{"compound": "RuIrNi3Al5", "space_group": "P4mm", "system": "+2% biaxial strain in the (001) plane", "method": "r2SCAN", "atomic volume [A^3/atom]": 12.6}